DFT results

Co1 Mo1 Nb2 (P4/mmm, no. 123), +3.6% uniaxial deformation along [001]
functional: r2SCAN
frequency of the lowest Γ-point optical mode (negative values denote imaginary frequencies): 103.9 cm-1

As1 O4 P1 (Cmcm, no. 63)
functional: PBEsol
direction-averaged optical dielectric constant: 3.817
directionally averaged long-wavelength refractive index: 1.954

Ga2 Mg1 Te4 (P4̄2m, no. 111)
functional: r2SCAN
formation enthalpy: -0.58 eV/atom

Ga4 N2 P1 Sb1 (Pm, no. 6)
functional: HSE06
frequency of the lowest Γ-point optical mode (negative values denote imaginary frequencies): 67.79 cm-1

Cd3 Se7 Zn4 (R3m, no. 160)
functional: HSE06
theoretical bandgap: 1.69 eV

S2 V1 (P6₃mc, no. 186)
functional: rVV10
formation enthalpy: -0.98 eV/atom

rhombohedral BaBiO₃, +0.8% uniaxial deformation along [0001]
functional: PET-OMat-S (machine-learned potential)
strain energy per atom: 0.397 meV per atom
uniaxial stress (tension positive): 0.936 GPa

Ni1 O2 Rb2 (I4/mmm, no. 139)
functional: HSE06
magnetic moment: 0.40 Bohr magnetons per atom

Al2 Lu1 O6 Y1 (R3̄, no. 148), at the lattice parameters of YScAl₂O₆
functional: r2SCAN
remark: without LO-TO splitting
highest-frequency Γ mode without LO–TO splitting: 743 cm-1

Al2 Cu1 Ga1 La1 (I4mm, no. 107)
functional: PBEsol
remark: without LO-TO splitting
highest-frequency Γ mode without LO–TO splitting: 300 cm-1

ordered Sc₀.₅In₀.₂₅Ga₀.₂₅N (R3m, no. 160)
functional: HSE06
theoretical bandgap: 2.14 eV

Ir1 N2 Sn1 Sr2 (Pmmm, no. 47)
functional: r2SCAN
density of electronic states g(E) within roughly 0.2 eV on either side of the Fermi level: 0.240 states/eV per atom
ħω_p (directional average): 4.367 eV
directionally averaged resistivity–mean free path product: 20.85 10⁻¹⁶ Ω m²

As1 Hg3 P3 Sb2 (P31m, no. 157)
functional: r2SCAN+D3(BJ)
Γ-point frequency of the computational cell's topmost phonon branch: 386.4 cm-1
energy relative to the composition-weighted average of HgAsP and HgSbP in their P3m1 forms: 3.588 meV per atom

ordered CaS₀.₂Se₀.₈ (Immm, no. 71)
functional: PET-OMAD-S (machine-learned potential)
remark: without LO-TO splitting
highest-frequency Γ mode without LO–TO splitting: 262 cm-1

Cs2 F4 Sr1 (I4/mmm, no. 139), (001) plane strained biaxially by +0.5%
functional: BLYP
theoretical lowest direct band-gap energy E_dir: 5.592 eV

Cr1 Pt5 (P4/mmm, no. 123)
functional: HISS
density of electronic states g(E) within roughly 0.4 eV on either side of the Fermi level: 0.505 states/eV per atom
spin polarization near E_F: 44.90 %
largest local magnetic moment (spin contribution): 3.344 μB

Ba2ZnH6 (P-3m1), +1.2% biaxial strain in the (0001) plane
functional: DSH
theoretical lowest direct band-gap energy E_dir: 3.354 eV

Ge2 N2 O1 (Cmc2₁, no. 36)
functional: HSE06
theoretical lowest direct band-gap energy E_dir: 4.532 eV

Ag3 Rh1 (P6₃/mmc, no. 194)
functional: HSE06
theoretical bandgap: 0.00 eV

Ra3SrO4 (Cmmm)
functional: r2SCAN
average volume per atom: 21.9 Å³ per atom

LaZnGa2 (R-3m)
functional: r2SCAN
formation enthalpy: -0.55 eV/atom

CuRh2 (P-3m1)
functional: PBEsol
(ρλ)_ab: 5.302 10⁻¹⁶ Ω m²
ρλ product along [001]: 6.371 10⁻¹⁶ Ω m²

In1 N1 Sc2 Zr1 (P4/mmm, no. 123)
functional: MACE-MPA-0 (machine-learned potential)
average volume per atom: 18.0 Å³ per atom

As2 Ca1 (P2₁/m, no. 11)
functional: r2SCAN
formation enthalpy: -0.87 eV/atom

Ga1 Ge1 O3 (P3̄1m, no. 162)
functional: HLE16
theoretical lowest direct band-gap energy E_dir: 2.953 eV

Hg4 Pb1 S5 (Imm2, no. 44)
functional: HSE06
a: 4.235 Å
lattice parameter b: 21.86 Å
lattice constant c: 5.978 Å
ρ_calc: 7.020 g/cc
mean nearest-neighbour distance: 2.587 Å

W2Se3Te (P3m1), +3% biaxial strain in the (0001) plane, other dimensions held
functional: optB88-vdW
frequency of the lowest Γ-point optical mode (negative values denote imaginary frequencies): 16.33 cm-1

As3 B3 In2 Sb2 (Imm2, no. 44), external pressure of 16 GPa
functional: HSE06
average volume per atom: 17.7 Å³ per atom

ordered TiPtSn₀.₅Si₀.₅ (P4̄m2, no. 115)
functional: PET-OMAD-S (machine-learned potential)
formation enthalpy: -0.90 eV/atom

ordered Ge₀.₇₅Sn₀.₂₅O₂ (Pmmm, no. 47)
functional: PET-OMAD-S (machine-learned potential)
remark: without LO-TO splitting
highest-frequency Γ mode without LO–TO splitting: 830 cm-1

Cd2YSbO6 (R3)
functional: PBEsol
theoretical lowest direct band-gap energy E_dir: 1.860 eV

O6 Pd2 Zr1 (P3̄1m, no. 162)
functional: LDA
remark: doubtful: it includes the strain energy of another functional's geometry
formation enthalpy: -1.66 eV/atom